DFT results

Task: estimate the r²SCAN+rVV10 result for orthorhombic SSn₃Te₂ (Immm, orthorhombic).
Answer: imaginary dielectric function ε_2 (interband only) at 0.5 eV 14, imaginary dielectric function ε_2 (interband only) at 0.75 eV 22, imaginary dielectric function ε_2 (interband only) at 1 eV 37, imaginary dielectric function ε_2 (interband only) at 1.25 eV 45, imaginary dielectric function ε_2 (interband only) at 1.5 eV 50 and imaginary dielectric function ε_2 (interband only) at 2 eV 50

Task: estimate the r2SCAN result for orthorhombic ordered Sr₁.₅Ca₁.₅Au₂ (Amm2, orthorhombic).
Answer: imaginary dielectric function ε_2 (interband only) at 0.5 eV 58, imaginary dielectric function ε_2 (interband only) at 0.75 eV 51, imaginary dielectric function ε_2 (interband only) at 1 eV 41, imaginary dielectric function ε_2 (interband only) at 1.25 eV 28, imaginary dielectric function ε_2 (interband only) at 1.5 eV 17 and imaginary dielectric function ε_2 (interband only) at 2 eV 9.0

Q: What does r2SCAN give for tetragonal B₂GaRu₅Ta₂ (P4/mbm, tetragonal)?
A: The imaginary dielectric function ε_2 (interband only) at 0.5 eV is 38, the imaginary dielectric function ε_2 (interband only) at 0.75 eV is 14, the imaginary dielectric function ε_2 (interband only) at 1 eV is 11, the imaginary dielectric function ε_2 (interband only) at 1.25 eV is 14, the imaginary dielectric function ε_2 (interband only) at 1.5 eV is 18 and the imaginary dielectric function ε_2 (interband only) at 2 eV is 23.

Q: What does r2SCAN give for SrPdP2 (Cmcm)?
A: The imaginary dielectric function ε_2 (interband only) at 3 eV is 6.1 and the imaginary dielectric function ε_2 (interband only) at 5 eV is 7.2.

Task: estimate the r²SCAN+rVV10 result for orthorhombic Li₄Sb₄Sr₃ (Immm, orthorhombic).
Answer: imaginary dielectric function ε_2 (interband only) at 3 eV 12 and imaginary dielectric function ε_2 (interband only) at 5 eV 7.7

Task: estimate the r2SCAN result for PuPd (Pnma).
Answer: imaginary dielectric function ε_2 (interband only) at 3 eV 12 and imaginary dielectric function ε_2 (interband only) at 5 eV 7.9

Task: estimate the r2SCAN result for cubic CuGaNb₆ (Pm3̄, cubic).
Answer: imaginary dielectric function ε_2 (interband only) at 3 eV 20 and imaginary dielectric function ε_2 (interband only) at 5 eV 11

Q: What does r2SCAN give for tetragonal Hf₂InRh (P4/mmm, tetragonal)?
A: The imaginary dielectric function ε_2 (interband only) at 3 eV is 16 and the imaginary dielectric function ε_2 (interband only) at 5 eV is 13.